DFT results

Hf2ZrTiN4 (C2/m) (+1.5% biaxial strain in the (100) plane) was studied in SCAN, where its density of electronic states g(E) within roughly 0.2 eV on either side of the Fermi level equals 0.367 states/eV per atom. Within vdW-DF-cx, Zr6Si2BC (C2/m) is found to have a density of electronic states g(E) within roughly 0.2 eV on either side of the Fermi level of 0.723 states/eV per atom. KLaHf2O6 (Fm-3m) was studied in DFT (r2SCAN), where its computed lowest direct bandgap equals 3.321 eV. Within DFT (PBEsol), ordered Sc0.4In0.2Ga0.4N (R3m) (at p = 6 GPa) is found to have a computed VBM–CBM gap of 0.79 eV. BaPbTeO6 (P312) was studied in MACE-MPA-0 (machine-learned potential), where its ΔHf equals -1.68 eV atom⁻¹. Cd5ZnSTe5 (P3m1) was studied in r²SCAN+SOC, where its harmonic average of the effective mass of holes over crystal directions equals 0.202 mₑ. Fe2Ni3Ge (P-3m1) (at p = 4.5 GPa) was studied in TM, where its magnetic moment per atom equals 0.98 μB/atom. Within revTPSS, ordered CaZr0.5Ti0.5O3 (P4/mmm) is found to have a mean atomic volume of 12.9 A^3/atom. Ti3Cr2C2N3 (I4mm) (at 12 GPa) was studied in hybrid DFT (HSE06), where its magnetic moment per atom equals 0.49 μB/atom. Within MS1, Zr4VMo5Ir2 (Amm2) (+3.6% [100]/[001] shear strain) is found to have a density of electronic states g(E) within roughly 0.4 eV on either side of the Fermi level of 0.786 states/eV per atom. Co4Ag (R-3m) (at the lattice parameters of Co4Cu) was studied in DFT (PBEsol), where its average nearest-neighbor distance equals 2.365 Å and its mean distance between the silver site and the 12 closest atoms equals 2.548 Å. Within DFT (PBEsol), Zr3TaNb8 (R3m) is found to have a mean atomic volume of 19.2 A^3/atom.